| compound | symmetry | case | functional | remark | result |
|---|---|---|---|---|---|
| amorphous In-Ga-Zn oxide (In:Ga:Zn = 1:1:2) | - | H atom (neighbours Zn at 1.71 Å (which has 3 O), In at 1.99 Å (5 O), In at 2.45 Å (4 O); nearest O at 2.61 and 2.65 Å) at an O vacancy holding one H (charge +1; as H on metal; the missing O was bonded to 2 In and 2 Zn; nearest metals Zn at 1.8 Å, In at 2.1 Å, In at 2.3 Å, Zn at 2.5 Å and In at 3.1 Å) | LAK on r2SCAN geometries | such values missed their lab check, which had only other elements; a learned potential made the glass | nuclear quadrupole coupling constant C_Q of ²H 0.043 MHz; quadrupolar asymmetry parameter η_Q 0.39 |
| pair of neutral V and Tl atoms in vacuum | - | pair energy minus the sum of the isolated-atom energies, lowest state found | scalar-relativistic Hartree-Fock | not checked against measurements; lacks spin-orbit coupling, which matters here | interaction potential at an internuclear distance of 1.6 Å 19.58 eV; interaction potential at an internuclear distance of 1.8 Å 9.434 eV; interaction potential at an internuclear distance of 2 Å 4.520 eV; interaction potential at an internuclear distance of 2.2 Å 2.161 eV; interaction potential at an internuclear distance of 2.4 Å 1.038 eV |
| hydroxylated bixbyite Y2O3(111), with 3.1 bridging OH per nm² | - | S atom (in C2H5S; bonded to C, and to 3 Y of the surface) of the adsorbed product of the step OH* + EtSH → SEt* + H2O, coverage 0.52 per nm² | r2SCAN ΔSCF on r2SCAN+rVV10 geometries | not checked against measurements; the product may have lower forms | S 2p3/2 binding energy shift vs. S bound to H and C in gaseous EtSH -3.48 eV; initial-state part of the S 2p3/2 shift (relative to S bonded to H and C in gaseous EtSH) -1.51 eV; final-state (screening) part of the S 2p3/2 shift (relative to S bonded to H and C in gaseous EtSH) -1.97 eV |
| Ir | Fm-3m | Fe migration by the vacancy mechanism, on Ir's site, paired with a vacancy of Ir | optB86b-vdW on r2SCAN geometries | not checked against measurements | barrier to long-range 3D migration 2.32 eV; E_saddle,max (solute hops) − E_min (solute–vacancy pair) 1.44 eV; solute–vacancy binding energy (positive = attractive) -0.08 eV |
| amorphous InGaZnO4 of low density (5.53 g/cm³) | - | 96 O atoms, defect-free, quenched sample 6 | DFT (r2SCAN) | not checked against measurements; a learned potential made the glass | std dev of initial-state ΔBE(O 1s) over atomic sites 0.33 eV; minimum minus mean O 1s binding energy in the initial-state approximation -1.07 eV; maximum initial-state O 1s binding-energy shift relative to the mean over these atoms 0.86 eV |
| polar orthorhombic (Pca21) Hf0.5Zr0.5O2 with Sn on 6.25% of the cation sites | - | stress-free, one quasi-random Hf15Zr15Sn2O64 cell, uniform polarization reversal through the tetragonal structure | DFT (LDA) | the same calculation in r2SCAN+rVV10 missed its lab check; real films switch at far lower fields | intrinsic E_c from the steepest slope of the path (forward) 13.7 MV/cm; backward-switching intrinsic E_c, from the steepest gradient of the energy–polarization path 14.6 MV/cm |
| cubic wolfram (W) | No. 229 | step edge parallel to [1-10] between (110) terraces, no reconstruction, monolayer-high, from the (7 7 -2) vicinal surface with 11.1 Å wide terraces | DFT-PBEsol | the same calculation in r2SCAN+rVV10 missed its lab check | step formation energy E_step per unit cell along the step 1046 meV; ledge energy per unit length 234.4 meV/Å |
| unsupported 6-cation-layer ZrO2 (100) slab cleaved from the monoclinic P21/c phase | - | in-plane lattice: relaxed, reference area: as cut, surfaces: bare | HSE06 on r2SCAN+rVV10 geometries | this method missed its lab check; the k-mesh can miss a band edge | IE from the bulk valence band edge (two-face mean) 8.53 eV |
| single Ga atom on freestanding pristine monolayer 1T-TiS2 | - | - | RPBE on r2SCAN+rVV10 geometries | the same calculation in r2SCAN+rVV10 missed its lab check | −ΔE_ads at the most stable site, relative to the free atom 2.47 eV; saddle-point energy for permeation relative to the free atom 0.75 eV |
| gas-phase conversion of Al(CH3)3 to Al(CH3O)(CH3)2 via protonolysis by CH3OH with release of CH4 | - | - | ωB97X-D3(BJ) | - | entropy change from separated reactants to the transition state on the singlet potential energy surface at 298 K and 1 bar -160.7 J/(mol K); ΔE_ZPE (singlet TS minus separated reactants) -1.9 kJ/mol |
| electron-induced heterolytic cleavage SiF2I2 → SiFI2⁺ + F⁻ in the gas phase | - | - | B2GP-PLYP-D3(BJ)//ωB97X-D3(BJ) | not checked against measurements | 0 K thermochemical threshold energy 10.52 eV |
| monoclinic HfO2 | P21/c | C on O's site next to interstitial F, charge 0, spin 1/2, on the O site with 3 Hf at a mean 2.08 Å, about C1 symmetry, nucleus: F with 3 Hf at 2.17 to 2.45 Å and 1 O at 2.48 Å, part of the defect, 2.53 Å from the atom with the most spin | PBEsol on HSE06 geometries | a lower, rearranged state exists | net unpaired spin inside the atomic Voronoi polyhedron 0.031 electrons |
| pre-reactive complex for gas-phase ligand exchange between MoF6 and Al(C2H5)3 to form Mo(C2H5)F5 and Al(C2H5)2F | - | multiplicity = 1 | PW6B95-D3(BJ)//ωB97X-D3(BJ) | not checked against measurements | enthalpy relative to the separated reactants at 298 K -32.0 kJ/mol |
| tetragonal polymorph of ZrO2 (P42/nmc) with 12.5% of its cation sites taken by Y and 6.25% by Mo | - | fully relaxed Zr26Y4Mo2O64 supercell, one special quasi-random structure | HSE06 on r2SCAN+rVV10 geometries | not checked against measurements | computed energy band gap (counting any defect levels) 3.7 eV |
| amorphous In-Ga oxide (In:Ga = 1:1) | - | O atom (bonded to 3 In and 1 Ga; 3.38 Å from the defect) at interstitial H (charge -1; as H on metal; nearest metals Ga at 1.7 Å, In at 2.0 Å, In at 2.7 Å, Ga at 3.0 Å and In at 3.6 Å) | DFT (r2SCAN) | not checked against measurements; a learned potential made the glass; usually not the lowest form at this charge; without the cell's charged background, about 0.2 eV higher per unit of positive charge; with the core hole its sign may differ | initial-state chemical shift of the O 1s binding energy from its mean in the defect-free film 0.14 eV; O 1s binding energy shift in the initial-state approximation, relative to the same atom without the defect -0.24 eV |
| fragmentation of adsorbed SiHN(CH3)2 into N(CH3)2 and SiH adspecies on Si-terminated CoSi2(111) | - | - | harmonic transition-state theory on RPBE//rev-vdW-DF2 | - | log10 k_fwd (s⁻¹) at 200 °C 10.8; log10 k_fwd (s⁻¹) at 300 °C 11.2; log10 k_fwd (s⁻¹) at 400 °C 11.5; base-10 logarithm of the per-site reverse rate constant in s⁻¹ at 300 °C and unit coverages 10.7 |
| gas-phase abstraction Ru(C6H6)(chd) + NH2 → Ru(cyclo[CH2CHCHCHCHCH])(C6H6) + NH3 | - | chd: 1,3-cyclohexadiene | r2SCAN-D4//ωB97X-D3(BJ) | the same calculation in ωB97M-V missed its lab check on transition metals' reaction enthalpies | Δ_rH(298 K) -86.1 kJ/mol |
| amorphous In-Ga mixed oxide with a molar In-to-Ga ratio of 1:5 | - | O atom (bonded to 3 Ga; 2.86 Å from the defect) at an O vacancy holding one H (charge +1; as H on metal; the missing O was bonded to 1 In and 3 Ga; nearest metals Ga at 2.0 Å, In at 2.3 Å, Ga at 2.4 Å, Ga at 2.9 Å and In at 3.6 Å) | LAK on r2SCAN geometries | such values missed their lab check; a learned potential made the glass | ¹⁷O quadrupolar coupling constant C_Q 5.41 MHz |
| dissociation of adsorbed CH3CHCHC(CH3)O into adsorbed CH3CCHC(CH3)O and H on Mo(110) | - | - | r2SCAN+rVV10//rev-vdW-DF2 | not checked against measurements | reaction energy for separately adsorbed reactants and products -0.81 eV |
| bare ruthenium(0001) | - | TiCl4 adsorbed on a full inhibitor layer of aniline (bound by aniline → C6H6N* + ½ H2; 1.9 per nm²), lateral cell area: 1.57 nm² | transition-state theory on optB88-vdW//r2SCAN+rVV10 | not checked against measurements; with estimated vibrations | Arrhenius activation energy of molecular desorption at 250 °C 2.20 eV; log10 of the first-order rate constant for molecular desorption in s⁻¹ at 150 °C -8.7; log10 of the first-order rate constant for molecular desorption in s⁻¹ at 250 °C -3.7; log10 of the first-order rate constant for molecular desorption in s⁻¹ at 350 °C -0.3 |
| pair of neutral C and K atoms in vacuum | - | minimum-energy electronic state among those found | scalar-relativistic r2SCAN | - | energy of the next electron configuration found above the lowest at 0.1 Å separation 0.92 eV; energy of the next electron configuration found above the lowest at 1.6 Å separation 0.60 eV; energy of the next electron configuration found above the lowest at 1.8 Å separation 0.48 eV |
| gallium(III) nitride (GaN) | - | interstitial Fe (Fe_i), charge +1, spin 3/2, about C3v symmetry, nucleus: Fe with 3 N at 2.11 Å and 6 Ga at 2.29 to 2.53 Å, part of the defect and with the most spin | DD-PBE0 on HSE06 geometries | - | net unpaired spin inside the atomic Voronoi polyhedron 2.745 electrons |
| cristobalite-like germanium(IV) selenide | No. 122 | Y substituting for Ge (Y_Ge), under the most favourable growth conditions for the dopant, Δμ_Y = -5.57 eV and Δμ_Ge = -0.9 eV relative to the elemental phases | r2SCAN+rVV10 with HSE06 band edges | not converged with the cell's size; not checked against measurements | formation energy (charge +1, Fermi level at VBM) 1.83 eV; formation energy (charge -1, Fermi level at VBM) 2.99 eV; formation energy (E_F = E_g/2) 1.80 eV |
| gas-phase dissociative electron attachment e⁻ + TiCpF → TiCp + F⁻ | - | - | B2GP-PLYP-D3(BJ)//ωB97X-D3(BJ) | not checked against measurements; a ground state's spin is unsure | 0 K thermochemical threshold energy 3.38 eV |